First-principles data

We ran r2SCAN+U on the (110) surface of VO2 [Pca21] (ending in O over V, from the bulk band edges) and found that its ionisation energy is 5.58 eV.

When a (11-2)-oriented La(SO4)Cl surface [P21/c, monoclinic] (O termination above O) is calculated with r2SCAN, the out-of-plane displacement of outer oxygen atoms (positive away from the slab centre) is -0.32 Å.

When a (010)-oriented double perovskite Sr2ScNbO6 surface [P21/c, monoclinic] (2 O termination above Sr2ScNbO2, from the bulk band edges) is calculated with r2SCAN, the ionisation energy is 6.60 eV.

When a Sc atom occupying a Si lattice site adjacent to a Mg atom occupying a Si lattice site in 4H-SiC [P63mc, hexagonal] is calculated with HSE06, the (+1/0) defect level above the top of the valence band is 0.14 eV, the (+1/0) defect level below the bottom of the conduction band is 3.00 eV, the (0/−1) defect level above the top of the valence band is 0.59 eV, the (0/−1) defect level below the bottom of the conduction band is 2.55 eV, the (−1/−2) defect level above the top of the valence band is 1.03 eV and the (−1/−2) defect level below the bottom of the conduction band is 2.11 eV.

We ran r2SCAN+rVV10 with HSE06 band edges on a Bi monovacancy in AgBi3Te5 [C2/m, monoclinic] (on the 4i (0.03, 0, 0.29) site) (remark: further charges may be stable) and found that its (+1/−3) defect level above the top of the valence band is 0.01 eV and its (+1/−3) defect level below the bottom of the conduction band is 0.58 eV.

When a (010)-oriented LuNiSn4 surface [Cmmm, orthorhombic] (Lu termination above Sn) is calculated with r2SCAN, the work function Φ is 3.11 eV.

When a (001) slab of Ag6SiO4(SO4) [I41/amd, tetragonal] (a half-occupied layer of Ag termination above 4 O) is calculated with r2SCAN, the half the trace of the surface stress tensor (tensile positive) is -0.6 N/m.

We ran r2SCAN with HSE06 band edges on N on O's site in Li4SeO5 [C2/c] (site 4e at 0 0.37 0.25) and found that its full width at half maximum of the emission band at 300 K for hole capture at charge -1 is 0.73 eV.